{"formula": "BaAgSF", "sg": "P4/nmm", "xc": "r²SCAN+rVV10", "mass density [g cm⁻³]": 5.95, "energy above the convex hull of competing phases [meV/atom]": -53, "cohesive energy E_c [eV atom⁻¹]": 4.64}
{"formula": "Ru3P2", "sg": "#224", "xc": "DFT-r2SCAN", "mass density [g cm⁻³]": 7.70, "energy above the convex hull of competing phases [meV/atom]": 213, "cohesive energy E_c [eV atom⁻¹]": 5.47, "electronic DOS g(E_F) [per eV per atom]": 0.44}